First-principles data

| Formula | Space group | Case | Theory | Remark | Result |
|---|---|---|---|---|---|
| amorphous phase of GeSe | - | one He atom, at one cell's bottleneck, in a ring of 11 Ge and 5 Se atoms, centred 2.15 Å from the nearest atom of the undisturbed glass, closest contact He to Se 2.54 Å | transition-state theory on r2SCAN+rVV10 | not checked against measurements; a learned potential made the glass; uncertain by an order of magnitude or more; a real film may be far more permeable | log10 of that cell's dilute-gas permeability in mol/(m s Pa) at 25 °C -24.7; log10 of that cell's dilute-gas permeability in mol/(m s Pa) at 200 °C -20.5; log10 of that cell's dilute-gas permeability in mol/(m s Pa) at 400 °C -18.4 |
| amorphous InGaO_x (In/Ga = 2/1) | - | O atom (bonded to 3 In and 1 Ga; 3.17 Å from the defect) at interstitial H (charge -1; as H on metal; nearest metals In at 1.9 Å, In at 2.3 Å, Ga at 3.0 Å, Ga at 3.1 Å and In at 3.2 Å) | DFT (r2SCAN) | not checked against measurements; a learned potential made the glass; usually not the lowest form at this charge; without the cell's charged background, about 0.2 eV higher per unit of positive charge; with the core hole its sign may differ | ΔE_B(O 1s, initial state) with respect to the pristine-film O average 0.38 eV; defect-induced initial-state shift in the O 1s binding energy of the same atom 0.12 eV |
| bare Ge(100), with buckled dimers (p(2×2)) | - | surface Ge atom (bonded to 3 Ge, and to Hf of the adsorbate; 0.4 Å below the adsorbate-free surface's top heavy atom) beside intact adsorbed HfCp(NMe2)3, coverage 0.78 per nm² | r2SCAN on r2SCAN+rVV10 geometries | partly dissociated, with a bond stretched by over 18% | ground-state QTAIM charge of Ge -0.30 e; q_Bader(Ge) with the core hole (hole charge included) -0.54 e |
| diffusion of the interstitial F along the coincidence interface of tetragonal MoSi2(110) with Si-terminated 3C-SiC(111) | - | near-coincidence 4:9 cell, rotated through 0.1°, SiC layer under -2% and -2.3% in-plane strain | DFT (r2SCAN) | this method missed its lab check; an idealized interface | segregation energy relative to the same defect in bulk MoSi2 (negative = favourable) -4.63 eV |
| zinc-blende InP | F-43m | N on P's site next to a vacancy of P, charge +1, atom: P with 4 In at 2.54 to 2.60 Å, 4.1 Å from the defect | DFT (r2SCAN) | - | P Bader charge q (ground state) -0.82 e; Δq_Bader(P) relative to the pristine bulk 0.00 e |
| wurtzite GaN | P63mc | Li on Ga's site next to Sn on Ga's site, charge 0, spin 1/2, about C1 symmetry, nucleus: Ga with 4 N at 1.92 to 1.95 Å, 1.94 Å from the atom with the most spin | r2SCAN on HSE06 geometries | the isotropic part lacks core polarization; in a test radical the isotropic part was over 25% off the all-electron value | ⁶⁹Ga isotropic hyperfine coupling -103 MHz; axial hyperfine coupling constant b of ⁶⁹Ga (with A∥ = a + 2b) -0.71 MHz |
| quartz (SiO2) | #154 | substitutional Re impurity at the Si site, charge +2, spin 1/2, about C2 symmetry, nucleus: Si with 4 O at 1.58 to 1.73 Å, 3.28 Å from the atom with the most spin, mean of 2 alike | DD-PBE0 on HSE06 geometries | the isotropic part lacks core polarization | ²⁹Si isotropic hyperfine coupling constant -3.99 MHz; ²⁹Si anisotropic HFCC A_aniso (A∥ = A_iso + 2A_aniso) -0.96 MHz |
| Al(CH3)3I adsorbed on Al-terminated D023-ZrAl3(110) | - | - | rev-vdW-DF2 | an adsorbate has partly split | q_ads (Bader) -0.79 e; ΔΦ (after minus before adsorption) at one adsorbate per 1.47 nm² 0.23 eV; ω_max of the adsorbate (harmonic) 3008 cm-1 |
| amorphous InGaO_x (In/Ga = 1/1) | - | O atom (neighbours Ga at 1.85 Å (which has 4 O), In at 2.10 Å (5 O), In at 2.18 Å (6 O); 3.98 Å from the defect) at an O vacancy (charge +2; the missing O was bonded to 3 Ga; nearest metals Ga at 2.0 Å, Ga at 2.2 Å, Ga at 2.3 Å, Ga at 3.2 Å and In at 3.5 Å), spectral broadening 1 eV, measured ZnO peak used as the energy calibration standard | LAK with a full core hole on r2SCAN geometries | such values missed their lab check; a learned potential made the glass | O K-edge onset energy (σ = 0.25 Mb) 531.44 eV; O K-edge XAS intensity-weighted average energy (IWAE, 528–548 eV) 538.32 eV; energy position of peak 1 of 3 in the O K-edge X-ray absorption near-edge structure 532.8 eV; position of the 2nd of 3 oxygen K-edge absorption peaks 537.4 eV; energy of the 3rd of 3 absorption maxima at the oxygen K edge 544.2 eV |
| diamond cubic Si | #227 | pair made of Te on a lattice site and Ge on a lattice site, charge +1, spin 1/2, about C3v symmetry, nucleus: Te with 3 Si at 2.63 to 2.64 Å and 1 Ge at 2.73 Å, part of the defect, 2.73 Å from the atom with the most spin | r2SCAN on HSE06 geometries | probably depends on the cell's size; sensitive to the k-mesh; the isotropic part lacks core polarization; in a test radical the isotropic part was over 25% off the all-electron value | A_iso(¹²⁵Te) -3324 MHz; anisotropic ¹²⁵Te hyperfine constant b (A∥ = a + 2b) 1.21 MHz |
| Ni(iPr-amd)2 adsorbed on Ni/Si-terminated NiSi(111) precovered with 2.6 H per nm² | - | 1.54 nm² cell, iPr-amd: N,N'-diisopropylacetamidinate | rev-vdW-DF2 | this method missed its lab check on clean surfaces; the layer rearranges into a higher form than its reference, and a lower one may exist; it binds differently on the clean surface | change in adsorption energy relative to the clean surface (positive = weaker binding) 0.05 eV |
| the product complex of the gas-phase silylation Co(Me-amd)2 + SiH4 → Co(Me-amd)(SiH3) + HMe-amd | - | quartet; HMe-amd: N,N'-dimethylacetamidine, Me-amd: N,N'-dimethylacetamidinate | ωB97M-V//ωB97X-D3(BJ) | not checked against measurements | ΔH(298 K) relative to separated reactants 2.2 kJ/mol |
| an O vacancy near the interface of orthorhombic HfO2(100) on amorphous Al2O3 | - | 4.2 Å into the amorphous Al2O3 from interface 1, at a site bonded to 3 Al | hybrid DFT (HSE06) | one site in one model; not converged with the cell's size; a lower structure may be missing; this method missed its lab check | effective correlation energy U (negative for negative-U behavior), charge state +1 -0.33 eV |
| the transition state of the gas-phase protolysis MoOCl3 + HCOOH → MoO(HCOO)Cl2 + HCl | - | doublet path | ωB97X-D3(BJ) | - | unsigned imaginary frequency ν_i 194 cm-1; q_Hirshfeld (first reactant fragment) 0.08 e; spin density summed over the first reactant's atoms 0.96 |
| Nb3Al | Pm-3n | free-standing 1.01 nm thick (110) film, 11 atomic layers, both faces Nb-terminated and cut 0.92 Å above the next Al layer, 300 K, current along [001] | PBEsol + non-self-consistent spin-orbit coupling on rescaled r2SCAN geometries | not checked against measurements; functionals differ widely on its moments | width-normalized ballistic conductance 6.53 G₀/nm; Sharvin conductance per unit cross section G_Sh/A 0.504 ×10¹⁵ S/m²; area-normalized ballistic conductance relative to bulk 0.558; conductivity relative to bulk at the same constant relaxation time 0.354 |
| α-Al2O3 | #167 | interstitial Ru atom, charge -1, spin 1/2, about C1 symmetry, nucleus: Al with 6 O at 1.86 to 2.05 Å, 2.88 Å from the atom with the most spin | hybrid DFT (HSE06) | this charge is never the stable one | ²⁷Al quadrupolar coupling constant -7.04 MHz; quadrupolar asymmetry parameter η_Q 0.57; integrated spin magnetization in the atom's Voronoi volume 0.015 electrons; local s-channel spin population (PAW-sphere projection) -0.001 electrons; d contribution to the site's PAW-sphere spin magnetisation 0.003 electrons |
| amorphous In-Ga-Zn-O (In:Ga:Zn = 2:3:1) | - | Ga atom (with a share of the trapped electrons; neighbours O at 1.83, 1.91 and 1.94 Å; nearest metal Ga at 2.43 Å; 2.36 Å from the defect) at an O vacancy holding one H (charge -1; as H on metal; the missing O was bonded to 2 In and 1 Ga; nearest metals In at 1.6 Å, Ga at 2.4 Å, In at 2.4 Å, Ga at 2.8 Å and Zn at 3.1 Å) | DFT (r2SCAN) | a learned potential made the glass; metals trap two of the electrons, and in HSE06 such forms are almost never as stable as charge +1 | excess s-electron population in the atomic sphere over that of the same atom in the absence of the defect 0.06 |
| amorphous InZnO_x (In/Zn = 1/5) | - | O atom (bonded to 1 In and 3 Zn; 3.10 Å from the defect) at an O vacancy holding one H (charge +1; as H on metal; the missing O was bonded to 1 In and 3 Zn; nearest metals Zn at 2.1 Å, Zn at 2.2 Å, Zn at 2.4 Å, In at 2.4 Å and Zn at 3.1 Å) | DFT (r2SCAN) | such values missed their lab check; a learned potential made the glass | ¹⁷O quadrupolar coupling constant C_Q -3.05 MHz; η_Q 0.86 |
| H3PO4-induced Si–C bond scission in Si(OH)2F–CH3 (low-k OSG cluster model) in water | - | explicit solvation by 3 further H2O, 1 mol dm⁻³ etchant, by an associative mechanism | B3LYP-D4/C-PCM | this method missed its lab check | ΔG at 25 °C from the lower to the upper of the two points defining the ωB97M-V barrier 173.0 kJ/mol |
| rhombohedral LaAlO3 | R-3c | Sr on La's site next to interstitial H, in its lowest form at each charge | hybrid DFT (HSE06) | rough, as the host's stress is far from linear; the pair may not be bound; not checked against measurements | minimum eigenvalue of the elastic dipole tensor P(q = -2), electron chemical potential at the VBM (positive for a defect that expands the host) -3.0 eV; middle of the three eigenvalues of the elastic dipole P, charge state q = -2, Fermi level pinned at the VBM, P > 0 for expansion 13.5 eV; elastic dipole tensor, max. principal value (q = -2, E_F at VBM, > 0 for expansion) 16.6 eV |
| activated complex in the gas-phase protolytic reaction MoBr4 + (CH3)3CNH2 → Mo((CH3)3CNH)Br3 + HBr | - | on the triplet potential energy surface | ωB97X-D3(BJ) | - | unsigned imaginary frequency ν_i 452 cm-1; q_Hirshfeld (first reactant fragment) -0.12 e; spin density summed over the first reactant's atoms 1.91 |
| activated complex in the gas-phase protolytic reaction TaBr5 + (CH3)3CNH2 → Ta((CH3)3CNH)Br4 + HBr | - | reaction path with spin multiplicity 1 | ωB97X-D3(BJ) | - | H-Br distance (forming bond) 1.51 angstrom; Mayer bond order (MBO) of the H–Br bond being formed 0.76 |
| hydroxylated HfO2 (monoclinic) (-111), 2.3 terminal + 2.3 bridging OH/nm^2 | - | reaction W(CO)6 → W(CO)5* + CO (neutral ligand's displacement), surface cell area 1.31 nm² | r2SCAN+rVV10 | - | TS distance between the W and O atoms that become bonded 2.76 angstrom; TS bond length of the W–C bond that is cleaved 2.50 angstrom; lower bound on ν_imag at the transition state 153 cm-1 |
| Mn(OH)(acac)(g) → Mn(OH)(g) + acac(g) | - | acac: acetylacetonato | PBE0-D3(BJ)//ωB97X-D3(BJ) | not checked against measurements | D_0 4.34 eV |